Computed values

tungsten carbide in P6̄m2, vacancy-assisted Sn migration, substituting for C, as a complex with a vacant C site
functional: optB86b-vdW on r2SCAN geometries
remark: not checked against measurements; an upper bound; activation energies built on it missed their lab check
migration barrier (within the (001) plane): 3.71 eV
upper bound on the migration barrier (in all three dimensions): 5.42 eV
top of the highest hop in which the guest moves (above the lowest guest-vacancy pair): 3.17 eV

nickel disilicide in Fm3̄m, migration of the Ti interstitial
functional: PBEsol on r2SCAN geometries
remark: not checked against measurements; a lower path may be missing
migration barrier (in all three dimensions): 4.85 eV
solution energy at the highest saddle (against bulk Ti): 4.12 eV

cubic yttrium oxide, migration of the Ni interstitial, path: the lowest for long-range travel, charge 0
functional: r2SCAN
remark: not checked against measurements
migration barrier: 1.57 eV
migration volume (positive if pressure raises the barrier): -4.1 Å³
slope of the migration barrier with tensile biaxial strain in the (001) plane (minimum over orientations): -3 meV/%
slope of the migration barrier with tensile biaxial strain in the (001) plane (maximum over orientations): 67 meV/%
slope of the migration barrier with tensile strain under uniaxial stress along [110] (minimum over orientations): -24 meV/%
slope of the migration barrier with tensile strain under uniaxial stress along [110] (maximum over orientations): 64 meV/%

titanium disilicide in Fddd, vacancy-assisted Ir migration, occupying the Ti lattice site, associated with a missing Ti atom, lattice constants in the order c > b > a
functional: RPBE on r2SCAN geometries
remark: not checked against measurements; an upper bound; activation energies built on it missed their lab check
migration barrier (along [1-10]): 3.82 eV
upper bound on the migration barrier (in all three dimensions): 4.06 eV
top of the highest hop in which the guest moves (above the lowest guest-vacancy pair): 3.73 eV